First-principles data

## amorphous HfO2 with 6.7 OH per nm², reaction [C5H9O2]* + Hf(NMe2)4 → NMe2* + [C5H9O2]Hf(NMe2)3* (Hf(NMe2)4 = tetrakis(dimethylamido)hafnium) at a full inhibitor layer of pivalic acid (bound by tBuCOOH + OH* → C5H9O2* + H2O; 3.3 per nm²), less one molecule per cell,, 1.19 nm² cell
r2SCAN+rVV10 results
remark: not checked against measurements; from a constrained structure, not a true saddle; one patch of a glass that a learned potential made
apparent activation energy relative to the separated reactants: -0.30 eV
barrier height measured from the adsorbed state: 0.75 eV

## amorphous SiO₂ surface bearing 4.1 OH groups per nm², reaction O-[C3H9Si]* + AlMe3 → O-AlMe2* + [C3H9Si]Me (AlMe3 = trimethylaluminium) at a full inhibitor layer of (dimethylamino)trimethylsilane (bound by SiMe3(NMe2) + H* → SiC3H9* + C2H7N; 2.8 per nm²), 1.45 nm² cell
rev-vdW-DF2//r2SCAN+rVV10 results
remark: not checked against measurements; one patch of a glass that a learned potential made; the slab has a lower form
apparent activation energy relative to the separated reactants: 1.22 eV
barrier height measured from the adsorbed state: 1.68 eV
energy of the adsorbed products relative to the separated reactants: -0.84 eV
energy of the separated products relative to the separated reactants: -0.59 eV

## TiN(111), with a full layer of O in the places of the next N, and H on one O in three, carrying the product of O-H* + RuO4 → O* and (RuO4·H)*, reaction RuO3(OH)* + H2 → RuHO3* + H2O, 0.93 nm² cell
r2SCAN+rVV10 results
remark: not checked against measurements; a higher saddle may lie on the way; the reference surface relaxed to a lower form
apparent activation energy relative to the separated reactants: 0.01 eV

## amorphous Si₃N₄ film surface with NH₂ and NH site densities of 4.3 and 4.3 nm⁻², respectively, reaction [C2H3O2]* + Ru(EtCp)2 → EtCp* + [C2H3O2]Ru(EtCp) (Ru(EtCp)2 = bis(ethylcyclopentadienyl)ruthenium) at a full inhibitor layer of acetic acid (bound by AcOH + NH2* → C2H3O2* + NH3; 4.3 per nm²), less one molecule per cell,, 1.16 nm² cell
rev-vdW-DF2//r2SCAN+rVV10 results
remark: not checked against measurements; from a constrained structure, not a true saddle; its edge-sharing tetrahedra may be unusually reactive; one patch of a glass that a learned potential made; the slab has a lower form
apparent activation energy relative to the separated reactants: 4.32 eV
barrier height measured from the adsorbed state: 5.13 eV

## amorphous Al₂O₃ surface bearing 7.2 OH groups per nm², reaction [C6H6N]* + Mo(cht)(CO)3 → [C6H6N]Mo(cht)(CO)2* + CO (Mo(cht)(CO)3 = tricarbonyl(cycloheptatriene)molybdenum) at a full inhibitor layer of aniline (bound by aniline + OH* → C6H6N* + H2O; 4.5 per nm²), 1.11 nm² cell
rev-vdW-DF2//r2SCAN+rVV10 results
remark: not checked against measurements; from a constrained structure, not a true saddle; one patch of a glass that a learned potential made; the slab has a lower form
apparent activation energy relative to the separated reactants: 5.45 eV
barrier height measured from the adsorbed state: 5.97 eV

## non-crystalline HfSiO₄, reaction Hf-O + HCl → Hf-Cl + H-O of one molecule with one Hf-O bond, at one 2.11 Å bond picked as typical, with the attacked Hf bonded to 6 O, and the leaving O to 1 Si and 2 Hf at angles of 92° and 135° to the bond
r2SCAN on r2SCAN+rVV10 geometries results
remark: barely checked against measurements; a learned potential made the glass; probably about 0.2 eV too low, to judge by coupled cluster on molecules; the search is unsure in glasses with a metal; the attacked bond doesn't fully break
reaction barrier measured from the free molecule and the empty glass: 1.38 eV
activation energy relative to the molecule's lowest-energy state next to the bond: 0.06 eV

## amorphous hydrogenated silicon carbonitride (a-SiCN:H) containing 39 at.% hydrogen (Si₃₆N₂₂C₂₈H₅₄ model), reaction Si-H + H2O → Si-OH + H2 of one molecule with one Si-H bond, at one 1.49 Å bond picked for a low transition state, with the attacked Si bonded to 1 H, 2 N and 1 C, and the leaving H to 1 Si
r2SCAN+rVV10 results
remark: barely checked against measurements; the glass is a bond-switching model; other bonds change too; probably about 0.2 eV too low, to judge by coupled cluster on molecules
reaction barrier measured from the free molecule and the empty glass: 1.09 eV
activation energy relative to the molecule's lowest-energy state next to the bond: 1.51 eV

## low-k organosilicate glass (SiCOH) with a 1:1 CH3:Si ratio (Si₂₂C₂₂O₃₃H₆₆ supercell), reaction Si-O + H2O → Si-OH + H-O of one molecule with one Si-O bond, at one 1.63 Å bond picked as typical, with the attacked Si bonded to 3 O and 1 C, and the leaving O to 2 Si at an angle of 148° to the bond
PBE0-D3(BJ) on r2SCAN+rVV10 geometries results
remark: barely checked against measurements; the glass is a bond-switching model; probably about 0.2 eV too low, to judge by coupled cluster on molecules
reaction barrier measured from the free molecule and the empty glass: 1.51 eV
activation energy relative to the molecule's lowest-energy state next to the bond: 1.73 eV

## bare Ru(0001) slab, reaction [I]* + Hf(NMe2)4 → NMe2* + [I]Hf(NMe2)3 (Hf(NMe2)4 = tetrakis(dimethylamido)hafnium) at a full inhibitor layer of iodoethane (bound by EtI → C2H4* + I* + ½ H2; 2.5 per nm²), 1.57 nm² cell
r2SCAN+rVV10 results
remark: not checked against measurements; from a constrained structure, not a true saddle; the products lie above the transition state
apparent activation energy relative to the separated reactants: 0.80 eV

## amorphous Si₂₈B₂₄N₅₄C₈H₁₀ cell representing SiBCN with 8 at.% H, reaction B-C + HF → B-F + H-C of one molecule with one B-C bond, at one 1.55 Å bond picked for a low transition state, with the attacked B bonded to 2 N and 1 C, and the leaving C to 3 B and 1 Si at angles of 93°, 99° and 105° to the bond
r2SCAN+rVV10 results
remark: barely checked against measurements; the glass is a bond-switching model; this glass's gap and easiest reactions may be those of defects; probably about 0.2 eV too low, to judge by coupled cluster on molecules
reaction barrier measured from the free molecule and the empty glass: 1.00 eV
activation energy relative to the molecule's lowest-energy state next to the bond: 1.88 eV

## bare Cu(111), reaction Zr(NMe2)4 → Zr(NMe2)3* + NMe2* (Zr(NMe2)4 = tetrakis(dimethylamido)zirconium) at a full inhibitor layer of acetylacetone (enol) (bound by Hacac → C5H7O2* + ½ H2; 2.7 per nm²), less one molecule per cell,, 1.48 nm² cell
r2SCAN+rVV10 results
remark: not checked against measurements; the inhibitors move aside, over an unknown barrier
apparent activation energy relative to the separated reactants: -0.73 eV
barrier height measured from the adsorbed state: 0.47 eV
shift of the transition-state energy by the inhibitor, inhibited less uninhibited surface, each at its best site: 0.77 eV
energy of the adsorbed products relative to the separated reactants: -0.87 eV

## bare Co(0001) slab, reaction Ru(EtCp)2 → C14H17Ru* + H* (by C-H scission; Ru(EtCp)2 = bis(ethylcyclopentadienyl)ruthenium) at a full inhibitor layer of acetylacetone (enol) (bound by Hacac → C5H7O2* + ½ H2; 2.7 per nm²), less one molecule per cell,, 1.47 nm² cell
optB88-vdW//r2SCAN+rVV10 results
remark: not checked against measurements; an unconfirmed saddle; the inhibitors move aside, over an unknown barrier
apparent activation energy relative to the separated reactants: -0.40 eV
barrier height measured from the adsorbed state: 0.75 eV
shift of the transition-state energy by the inhibitor, inhibited less uninhibited surface, each at its best site: 0.05 eV

## bare Mo(110), reaction MoO2(acac)2 → MoO(acac)2* + O* (MoO2(acac)2 = bis(acetylacetonato)dioxomolybdenum), 1.54 nm² cell
RPBE//r2SCAN+rVV10 results
remark: r2SCAN+rVV10 missed its lab check on barriers; a higher saddle may lie on the way; a lower path may exist; an unconfirmed saddle; other bonds change too
apparent activation energy relative to the separated reactants: -2.29 eV
highest energy barrier from a minimum lying on the path itself: 0.01 eV

## hydrogenated amorphous SiC with 42 atomic percent hydrogen (simulated as Si₄₀C₄₄H₆₀), reaction Si-H + HF → Si-F + H2 of one molecule with one Si-H bond, mean over 3 typical bonds
PBE0-D3(BJ) on r2SCAN+rVV10 geometries results
remark: barely checked against measurements; the glass is a bond-switching model; probably about 0.2 eV too low, to judge by coupled cluster on molecules
reaction barrier measured from the free molecule and the empty glass: 1.47 eV
activation energy relative to the molecule's lowest-energy state next to the bond: 1.77 eV

## bare W(110), reaction Hf(OtBu)4 → C16H35HfO4* + H* (by C-H scission; Hf(OtBu)4 = tetrakis(tert-butoxo)hafnium) at a full inhibitor layer of trimethoxy(propyl)silane (bound by Si(nPr)(OMe)3 → SiC5H13O2* + CH2O* + ½ H2; 2.0 per nm²), 1.48 nm² cell
optB88-vdW//r2SCAN+rVV10 results
remark: not checked against measurements; an unconfirmed saddle; the inhibitors move aside, over an unknown barrier
apparent activation energy relative to the separated reactants: 0.64 eV
barrier height measured from the adsorbed state: 2.06 eV
shift of the transition-state energy by the inhibitor, inhibited less uninhibited surface, each at its best site: 3.00 eV

## disordered RuO2 layer on Ru(0001), with 3.8 OH per nm² (a model of ruthenium's native oxide), reaction O-[C3H9Si]* + Ru(EtCp)2 → O-Ru(EtCp)* + [C3H9Si]EtCp (Ru(EtCp)2 = bis(ethylcyclopentadienyl)ruthenium) at a full inhibitor layer of (dimethylamino)trimethylsilane (bound by SiMe3(NMe2) + H* → SiC3H9* + C2H7N; 2.5 per nm²), less one molecule per cell,, 1.57 nm² cell
rev-vdW-DF2//r2SCAN+rVV10 results
remark: not checked against measurements; a structure isn't fully relaxed; from a constrained structure, not a true saddle; its electronic state is in doubt; one patch of a glass that a learned potential made; other bonds change too
apparent activation energy relative to the separated reactants: 2.90 eV
barrier height measured from the adsorbed state: 3.66 eV

## amorphous TiO₂ surface bearing 4.1 OH groups per nm², reaction O-[C6H11]* + MoO2Cl2 → O-MoOCl2(O[C6H11])* at a full inhibitor layer of 3-hexyne (bound by hexyne + H* → C6H11*; 2.7 per nm²), 1.46 nm² cell
rev-vdW-DF2//r2SCAN+rVV10 results
remark: not checked against measurements; an unconfirmed saddle; one patch of a glass that a learned potential made
apparent activation energy relative to the separated reactants: 0.44 eV
barrier height measured from the adsorbed state: 0.97 eV

## silicon-rich hydrogenated amorphous silicon nitride (SiN:H) with 13% H (modelled as Si52N56H16), reaction Si-N + H2O → Si-OH + H-N of one molecule with one Si-N bond, at one 1.78 Å bond picked for a low transition state, with the attacked Si bonded to 3 N and 1 Si, and the leaving N to 3 Si at angles of 103° and 113° to the bond
rev-vdW-DF2 on r2SCAN+rVV10 geometries results
remark: barely checked against measurements; the glass is a bond-switching model; probably about 0.2 eV too low, to judge by coupled cluster on molecules
reaction barrier measured from the free molecule and the empty glass: -0.12 eV
activation energy relative to the molecule's lowest-energy state next to the bond: 0.43 eV

## amorphous SiOC (9 at.% C, no H, modeled as Si₄₂C₁₀O₆₄), reaction Si-C + H2O → Si-OH + H-C of one molecule with one Si-C bond, mean over 3 typical bonds
r2SCAN on r2SCAN+rVV10 geometries results
remark: barely checked against measurements; the glass is a bond-switching model; probably about 0.2 eV too low, to judge by coupled cluster on molecules
reaction barrier measured from the free molecule and the empty glass: 2.58 eV
activation energy relative to the molecule's lowest-energy state next to the bond: 2.41 eV

## P-doped silica glass (PSG, atomic P/Si = 1/8, Si₃₂P₄O₇₄ supercell), reaction Si-O + H2 → Si-H + H-O of one molecule with one Si-O bond, at one 1.63 Å bond picked for a low transition state, with the attacked Si bonded to 4 O, and the leaving O to 2 Si at an angle of 132° to the bond
r2SCAN on r2SCAN+rVV10 geometries results
remark: barely checked against measurements; the glass is a bond-switching model; probably about 0.2 eV too low, to judge by coupled cluster on molecules
reaction barrier measured from the free molecule and the empty glass: 2.20 eV
activation energy relative to the molecule's lowest-energy state next to the bond: 2.25 eV

## bare Pt(111), reaction Hf(NMe2)4 → C8H23HfN4* + H* (by C-H scission; Hf(NMe2)4 = tetrakis(dimethylamido)hafnium) at a full inhibitor layer of 3-hexyne (bound by hexyne → C6H9* + ½ H2; 3.0 per nm²), 1.67 nm² cell
r2SCAN+rVV10 results
remark: not checked against measurements
apparent activation energy relative to the separated reactants: 0.62 eV
barrier height measured from the adsorbed state: 1.41 eV
shift of the transition-state energy by the inhibitor, inhibited less uninhibited surface, each at its best site: 4.15 eV